Task: estimate the PET-OMat-S (machine-learned potential) result for CrMnFeNi5 (Immm).
Answer: formation energy -0.05 eV/atom

Task: estimate the PBEsol+D3 result for HgHI (P1, triclinic) (remark: doubtful: it includes the strain energy of another functional's geometry).
Answer: formation energy -0.27 eV/atom

Q: What does PET-OMAD-S (machine-learned potential) give for PbSnGe10S2Se10 (Cm, monoclinic)?
A: The formation energy is -0.28 eV/atom.

Task: estimate the optB88-vdW result for Cd2Ag3Au4 (C2/m, monoclinic) (remark: doubtful: it includes the strain energy of another functional's geometry).
Answer: formation energy -0.12 eV/atom

Q: What does optB88-vdW give for Bi3Sc9CN2 (P-3m1, trigonal) (remark: doubtful: it includes the strain energy of another functional's geometry)?
A: The formation energy is -1.00 eV/atom.

Task: estimate the PBEsol result for Sc3P2 (Pnma, orthorhombic).
Answer: formation energy -1.36 eV/atom

Q: What does r2SCAN-L give for GaAl3Ni4Ca2 (C222, orthorhombic) (remark: doubtful: it includes the strain energy of another functional's geometry)?
A: The formation energy is -0.43 eV/atom.

Q: What does SevenNet-l3i5 (machine-learned potential) give for Mg3PtPd2 (P4/mmm)?
A: The formation energy is -0.78 eV/atom.